Computed values

Compound; Space group; Case; Functional; Remark; Result; experiment
ordered Zr0.5Ti0.5Si(010) surface; Pmn21, #31; 6.7 Å film; LDA; -; electronic DOS in a window of about ±0.2 eV centered on the Fermi energy 0.561 states/eV per atom; -
PtPdGeSi(100) surface; Pmn21, #31; 7.2 Å film; r²SCAN; -; "mean nearest-neighbour (NN) spacing 2.401 Å; slab thickness between the outermost nuclei 5.497 Å; closest atom–atom distance 2.327 Å"; -
HfWN2(11-20) surface; P-6m2, #187; 5.9 Å film; r²SCAN; doubtful: it includes the strain energy of another functional's geometry; E_surf 2.7 J/m^2; -
TiPdSi2(010) surface; P21/m, #11; 3.5 Å film; PW91; doubtful: it includes the strain energy of another functional's geometry; E_surf 1.4 J/m^2; -
YTiGe; P4/nmm, #129; -; LDA; doubtful: it includes the strain energy of another functional's geometry; formation energy -0.8 eV/atom; -
BiSbTe3; R-3m; sheet, 1 layer; r²SCAN+D4; -; average electron effective mass 0.11 mₑ; -
MgAl7; R-3m, #166; -; PET-MAD-S 1.6 (machine-learned potential); -; lowest Γ-point phonon frequency excluding acoustic modes (imaginary reported as negative) 63.42 cm⁻¹; -
rock-salt PbSe(001) surface; -; 6.1 Å film; HSE06@PBE; -; calculated Eg^dir 1.596 eV; bulk PbSe (rocksalt, Fm-3m): smallest direct gap 0.29 eV (300 K, direct)